compound; space group; system; method; remark; result
(110)-oriented Ca5Zn4Ge surface; P4/mmm; 5.1 Å film; GGA-PBEsol; -; near-Fermi-level density of states (DOS, window half-width ≈ 0.2 eV) 0.681 states/eV per atom
BaZrSiO5; C2/c; neutral O vacancy defect (site 3 of 3), 32-atom cell; r²SCAN; -; "average outward breathing displacement of the defect's nearest neighbours -0.093 angstrom; maximum atomic displacement in the host lattice 0.342 angstrom"
VMoC; P3m1; Re-for-Mo substitution, 25% Re; r2SCAN+SOC; -; near-Fermi-level density of states (DOS, window half-width ≈ 0.4 eV) 0.478 states/eV per atom
alpha-stannous oxide; P4/nmm; Fe-for-Sn substitution, 1 in 16; HSE; -; "near-Fermi-level density of states (DOS, window half-width ≈ 0.4 eV) 0.009 states/eV per atom; net spin magnetic moment per cell 4 μB; highest spin magnetic moment among all atomic sites 3.540 μB"
(100)-oriented NiAuSn3 surface; P21/c; 13.1 Å film; HSE; doubtful: it includes the strain energy of another functional's geometry; surface energy γ 0.40 J/m²
SrBeSbH; P3m1; (11-20) surface, 12.6 Å film; r2SCAN+D3(BJ)-ATM; -; electron affinity 2.99 eV
ZrAuGa2; P4/mmm; neutral Zr-on-Au antisite, 32-atom cell; GGA-PBEsol; -; near-Fermi-level density of states (DOS, window half-width ≈ 0.4 eV) 0.383 states/eV per atom
NbWCo4; P-3m1; neutral H interstitial, 36-atom cell; HSE; -; near-Fermi-level density of states (DOS, window half-width ≈ 0.4 eV) 0.785 states/eV per atom
CrAlSe3; P21/m; two-dimensional (2D) nanosheet, 2 layers; HSE; -; electron affinity 4.53 eV
FeCo2Ga; P4/mmm; neutral Ga-on-Co antisite, 32-atom cell; GGA-PBEsol; -; "average outward breathing displacement of the defect's nearest neighbours 0.059 angstrom; maximum atomic displacement in the host lattice 0.102 angstrom"
Hf4ZrCN4; I4mm; neutral C vacancy defect, 50-atom cell; optPBE-vdW; -; near-Fermi-level density of states (DOS, window half-width ≈ 0.4 eV) 0.289 states/eV per atom
AuCr4GaS8; F-43m; Zn-for-Au substitution, 1 in 4; SevenNet-0 (machine-learned potential); not the ground state; substitution energy -1.21 eV
Cu6Zn6In; C2/m; neutral Zn vacancy (site 1 of 3), 26-atom cell, from the pure elements; r2SCAN+SOC; doubtful: it includes the strain energy of another functional's geometry; defect formation energy 0.67 eV
Cs2AgCl7; I4/mmm; (010) surface, 7.6 Å film; r²SCAN; -; electron affinity 6.09 eV
Ti5Mn4Fe; P4/mmm; -; PET-OMat-S (machine-learned potential); -; "stiffness matrix element C44 44.85 GPa; polycrystalline Poisson's ratio ν (Hill average) 0.333; longitudinal wave speed c_L in a polycrystal 6.078 km/s; shear sound speed (polycrystalline) 3.044 km/s; Debye characteristic temperature from elastic data 429.6 K"
YMnCrSi2; I-4m2; neutral Cr vacancy defect, 25-atom cell; PBEsol+DMFT; -; "largest screened d-shell local moment in the paramagnetic phase 2.770 μB; maximum equal-time d-shell moment 3.133 μB"
PbSnSe2; P4/nmm; -; GGA-PBEsol; -; "lattice parameter a 4.251 angstrom; lattice parameter c 12.07 angstrom"
Ge7Si; Pm; neutral Si-on-Ge antisite (site 6 of 7), 32-atom cell, Si-rich; SG4; doubtful: it includes the strain energy of another functional's geometry; defect formation energy 0.06 eV
Sc6S5; C2/m; -; SCAN+rVV10; -; volume 18.6 A^3/atom
MgZrPd2; Fm-3m; (110) surface, 11.4 Å film; r²SCAN; -; near-Fermi-level density of states (DOS, window half-width ≈ 0.2 eV) 0.681 states/eV per atom
TaPt14Cu; P4/mmm; -; EAM (force field); -; "G_VRH 60.93 GPa; modulus of elasticity (Hill average) 169.7 GPa; stiffness matrix element C11 355.7 GPa; stiffness matrix element C12 195.1 GPa; stiffness matrix element C13 238.6 GPa; stiffness matrix element C33 318.5 GPa"
Ga3Al3As4Sb2; Pmm2; neutral Al interstitial, 24-atom cell; HSE; -; "calculated widest DOS gap near the Fermi level E_F 0.280 eV; calculated energy separation between the highest filled and lowest empty states 0.000 eV"
Y3Si2; P4/mbm; -; SCAN; -; E_form -0.78 eV per atom
MnFeCo2Ni6; P21/m; -; GGA-PBEsol; -; E_form -0.02 eV per atom